Calculated properties

| formula | case | method | spin population summed over all N atoms [electrons] | spin population summed over all Si atoms [electrons] |
|---|---|---|---|---|
| β-trisilicon tetranitride | Si vacancy (V_Si), charge state -1, total spin 1/2, approximate point group C1 | r2SCAN on HSE06 geometries | 0.99 | 0.01 |